First-principles data

| Compound | Symmetry | Case | Theory | Remark | Result | experiment |
|---|---|---|---|---|---|---|
| Lu₂Se₃ | No. 164 | - | DFT-PBEsol | - | calculated smallest direct gap 2.398 eV | - |
| AuRb | No. 225 | on the lattice of CsAu | DFT-HSE06 | - | calculated smallest direct gap 2.875 eV | - |
| Mg4GeSe3S2 | Cm | - | LAK | - | calculated smallest direct gap 1.480 eV | - |
| Cd₄Mg₂S₃Se₃ | No. 156 | - | DFT-r2SCAN | - | calculated smallest direct gap 1.582 eV | - |
| PtHfSr₂O₆ | No. 12 | +3% biaxial strain in the (001) plane, other dimensions held | r2SCAN+D3(BJ)-ATM | - | calculated smallest direct gap 2.011 eV | - |
| cotunnite-type CaH₂ | - | - | DFT-HSE06 | - | calculated smallest direct gap 4.924 eV | - |
| S | No. 154 | - | rVV10 | doubtful: it relaxed to a cell whose proportions differ from the given one's by over 8% | calculated smallest direct gap 1.882 eV | - |
| Mg₅S₄Te | No. 119 | +1% biaxial strain in the (001) plane | HISS | - | calculated smallest direct gap 3.292 eV | - |
| AuBa₂O₂Br | No. 166 | - | DFT-HSE06 | - | calculated smallest direct gap 3.553 eV | - |
| Ga4AsSb3 | P-4m2 | - | SCAN0 | - | calculated smallest direct gap 1.218 eV | GaAs0.25Sb0.75 (alloy, F-43m): band gap 0.68 eV (polycrystal, 300 K, optical) |
| SnMgAgNaS₄ | No. 82 | - | DD-r2SCANH+SOC | - | calculated smallest direct gap 2.995 eV | - |
| SnCd₃S₂Te₂ | No. 156 | at 6 GPa | r2SCAN0 | - | calculated smallest direct gap 1.942 eV | - |
| SnSi₇ | No. 25 | on the lattice of GeSi7 | DFT-HSE06 | - | calculated smallest direct gap 0.821 eV | - |
| InScN₂ | No. 141 | -0.75% biaxial strain in the (001) plane | MN15 | - | calculated smallest direct gap 4.360 eV | - |
| Mg₅BaP₄ | No. 164 | +2.25% uniaxial strain along [1-100] | DFT-PBEsol | - | calculated smallest direct gap 1.419 eV | - |
| CaZnSSe | P-4m2 | - | WC | - | calculated smallest direct gap 1.586 eV | - |
| CN₆O | No. 62 | at 8 GPa | B3LYP | - | calculated smallest direct gap 4.842 eV | - |
| TiSr₂GeO₆ | No. 12 | on the lattice of Sr2TiSnO6 | SOGGA | - | calculated smallest direct gap 2.440 eV | - |
| B3 BeTe | - | - | WC | doubtful: the pseudopotential, basis or grid may have caused an error | calculated smallest direct gap 3.530 eV | smallest direct gap 4.2 eV |
| K₂TeBr₃Cl₃ | No. 8 | - | DFT-HSE06 | - | calculated smallest direct gap 3.351 eV; hole mass (harmonic mean over directions) 2.168 m_e | - |
| Zn₂HgMgTe₄ | No. 160 | - | r2SCAN0+SOC | - | calculated smallest direct gap 1.845 eV | - |
| Zn₂HgCd₃Te₆ | No. 8 | +2% biaxial strain in the (100) plane | HISS | - | calculated smallest direct gap 1.590 eV; energy relative to the unstrained cell 4.154 meV/atom; mean in-plane stress, positive in tension 1.007 GPa | - |
| γ-InSe | R3m | - | AK13 | - | calculated smallest direct gap 1.638 eV | smallest direct gap 1.35 eV (rhombohedral) |
| Sr₃SiO₅ | No. 215 | on the lattice of Ba3SiO5 | evGW0@r2SCAN | - | calculated smallest direct gap 4.749 eV | - |
| FeB2 | Pnma | at 15 GPa | PBE0 | - | calculated smallest direct gap 2.086 eV | - |
| 2H-AlCuO₂ | - | - | TASK | - | calculated smallest direct gap 3.213 eV | - |
| Sb₂S₃ | No. 11 | - | HISS | - | calculated smallest direct gap 1.696 eV | Sb2S3 (Pnma): smallest direct gap 1.72 eV (single crystal, direct, optical absorption) |
| Y₂S₃ | No. 164 | - | DFT-HSE06 | - | calculated smallest direct gap 2.968 eV | Y2S3 (monoclinic, P21/m): band gap 2.58 eV |
| Cs2NaGaH6 | Fm-3m | - | r2SCAN+D3(BJ) | - | calculated smallest direct gap 2.127 eV | - |
| Pb₃BaS₄ | No. 65 | -1.6% uniaxial strain along [010] | GLLB-SC | - | calculated smallest direct gap 1.775 eV | - |
| SnGeSi₃ | No. 160 | - | HISS | - | calculated smallest direct gap 0.571 eV | - |
| Zn₄Hg₂S₃Se₃ | No. 156 | - | evGW0@PBEsol | - | calculated smallest direct gap 1.289 eV | - |